According to rMS-RPBEl, the (001) surface of Ni-Ti compound NiTi (space group P21/m) (4.6 Å film) has an electron work function of 3.69 eV.
According to HLE17, scandium titanium ruthenium silicide (Sc2TiRu3Si3) (space group Cm) has a N(E) within ~0.4 eV of EF of 0.480 states/eV per atom.
At the r2SCAN+D3(BJ) level, ZrRuI6 (space group P31m) shows a calculated maximum bandgap in the neighbourhood of the Fermi energy of 1.407 eV and a calculated energy of the lowest unoccupied state relative to the highest occupied state of 1.407 eV.
At the B3PW91 level, Tl2LiAgIBrCl2 (space group Pmm2) shows an average volume per atom of 31.3 Å^3/atom.
At the DFT (PBEsol) level, Pd substituting for Ge in hafnium germanide (Hf2Ge) (space group I4/mcm) (25% Pd) shows a N(E) within ~0.4 eV of EF of 0.699 states/eV per atom.
At the DFT (r2SCAN) level, O substituting for F in indium cadmium gallium fluoride (InCdGaF6) (space group P312) (1 in 18) (remark: doubtful: the result may have an error that comes from the set-up or the analysis) shows a maximum local spin moment of 0.164 Bohr magnetons.
At the hybrid DFT (HSE06) level, a neutral missing B atom (next to 4 P) in Al3B3P4As2 (space group P3m1) (48-atom cell) (remark: doubtful) shows a total spin moment per cell of 0.500 Bohr magnetons and a maximum local spin moment of 0.053 Bohr magnetons.
According to DFT (r2SCAN), the (100) surface of Cu-Au-Sn compound CuAuSn (space group I4/mmm) (4.1 Å film) has a surface formation energy of 0.88 J/m^2.
According to HSE12s, In3GaAl2As5P (space group Cm) has a calculated VBM–CBM gap of 1.46 eV.
According to EV93, the (110) surface of CsAuTe2Se (space group C2/c) (11.6 Å film) has an electron affinity χ of 3.02 eV.
According to DFT (r2SCAN), In substituting for Rh in La2IrRhP2O2 (space group P-4m2) (1 in 4) has an energy of substitution of 3.19 eV.
According to HISS+SOC, the (101) surface of scandium telluride (ScTe4) (space group P4/mcc) (9.7 Å film) (remark: doubtful: it includes the strain energy of another functional's geometry) has a surface formation energy of 0.13 J/m^2.
According to DFT (LDA), a (001) film of Au2Cu (about 11 Å thick, with Zn for the outermost Au) has a N(E) within ~0.2 eV of EF of 0.306 states/eV per atom.
At the hybrid DFT (HSE06) level, strontium niobium oxide (Sr2Nb2O7) (space group C2/m) shows a calculated maximum bandgap in the neighbourhood of the Fermi energy of 5.678 eV and a calculated energy of the lowest unoccupied state relative to the highest occupied state of 5.678 eV. In the lab, Sr2Nb2O7 (layered perovskite, Cmc21) shows a band gap of 4.0 eV.
According to DFT (PBEsol), the (001) surface of SiSn (space group I213) (3.6 Å film, hydrogen-capped) has a VBM depth below vacuum of 4.45 eV.
At the DFT (r2SCAN) level, the (010) surface of Sn2BiSbSe5 (space group Cm) (11.7 Å film) shows a mean NN distance of 2.694 Å, an extent of the slab's atomic coordinates along the surface normal of 9.306 Å and a min. internuclear distance of 2.568 Å.
At the r2SCAN+D3(BJ) level, the (10-11) surface of A-type Y2O3 (space group P-3m1) (11.1 Å film) shows a VBM depth below vacuum of 1.85 eV.
According to DFT (r2SCAN), the Ta-Nb compound Ta4Nb3 (space group P6/mmm) has an average volume per atom of 18.4 Å^3/atom.
According to DFT (PBEsol), K substituting for Ba in BaAl4 (space group I4/mmm) (20% K) has a N(E) within ~0.4 eV of EF of 0.273 states/eV per atom.
At the DFT (PBEsol) level, the (10-10) surface of Ir-Pt compound IrPt2 (space group P-3m1) (21.5 Å film) shows a surface formation energy of 2.29 J/m^2.
According to MACE-MPA-0 (machine-learned potential), Mg2CdZnO4 (space group I-42m) has a heat of formation of -2.05 eV per atom.
According to DFT (PBEsol), the (10-10) surface of Nb-Co compound NbCo2 (space group P63/mmc) (4.1 Å film) has a surface formation energy of 2.94 J/m^2.
At the DFT (PBEsol) level, Bi substituting for Sn in SnSi2As4 (space group P-42m) (1 in 4) shows a N(E) within ~0.4 eV of EF of 0.108 states/eV per atom.
At the AM05 level, a neutral missing Cd atom (site 1 of 4) in Cd2ZnSSe2 (space group Pm) (48-atom cell) (remark: doubtful: the moment doesn't fit the electron count, so bands are partly filled on this k-mesh) shows a total spin moment per cell of 0.758 Bohr magnetons and a maximum local spin moment of 0.123 Bohr magnetons.
According to rVV10, HfFeNi4 (space group R3m) has a net spin moment of 0.60 Bohr magnetons per atom.
At the DFT (PBEsol) level, FeCo5B2 (space group P21) shows a N(E) within ~0.4 eV of EF of 1.005 states/eV per atom, a spin polarization P close to the Fermi level of -45.21 %, a maximum local spin moment of 2.058 Bohr magnetons and an enthalpy of mixing ΔH_mix from the Pnma end members Fe3B and Co3B of -5.153 meV per atom.
At the hybrid DFT (HSE06) level, the (100) surface of Cs2SnCl4Br2 (space group I4/mmm) (11.3 Å film) shows a calculated minimum direct energy gap of 3.610 eV.
At the hybrid DFT (HSE06) level, the (110) surface of Au-Zn-Ga compound AuZn4Ga (space group P4/mmm) (9.7 Å film) shows a calculated VBM–CBM gap of 0.00 eV.
At the hybrid DFT (HSE06) level, HgZn3S2Se2 (space group Pmm2) shows a lattice parameter a of 3.995 Å, a cell length b of 4.016 Å, a unit-cell edge length c of 11.43 Å, a mass per unit volume of 5.602 g/cm³, a mean NN distance of 2.428 Å and an average distance between Hg and its 4 nearest neighbours of 2.595 Å.
According to SevenNet-l3i5 (machine-learned potential), KCO2H (space group Cmcm) has an average volume per atom of 14.8 Å^3/atom.
At the DFT (r2SCAN) level, B8 MgTe shows a C44 of 19.66 GPa, a νH of 0.293, a polycrystalline longitudinal sound velocity of 4.146 km/s, a vt (polycrystal) of 2.244 km/s and an elastic Debye temperature θD of 250.6 K.
According to DFT (LDA), a film with its surfaces parallel to the (11-20) planes of lanthanum chromium arsenide (LaCrAs2) (about 8 Å thick (on the ordered crystal's own axes), with Y for the outermost La) has an electron work function of 3.98 eV.